Calculated properties

compound, space group, system, method, remark, result
Al4Sb3As, P-43m, "interstitial Mg, ordered alloy", r²SCAN+rVV10, -, Bader charge on Mg for defect charge state q = +2 1.63 e
bare MgO(100), -, "top Mg atom (originally bonded to 5 O) carrying 2 Cl and 1 en (the surface has 2 H on its O atoms; en = ethylenediamine), 1.41 nm² cell", r²SCAN+rVV10, a state may be metastable, Bader charge on Mg 1.74 e; total Bader charge of the ligands -1.72 e; outward displacement of the Mg atom 1.15 Å; bond length from the Mg atom to its nearest bonded surface atom 1.99 Å; no. of Mg-surface bonds left 2
(110) surface of MgF2, -, "top Mg atom (originally bonded to 5 F) carrying 2 THF, 1.58 nm² surface cell", r²SCAN+rVV10, a state may be metastable, Bader charge on Mg 1.80 e; total Bader charge of the ligands 0.02 e; outward displacement of the Mg atom 0.98 Å; bond length from the Mg atom to its nearest bonded surface atom 2.02 Å; no. of Mg-surface bonds left 4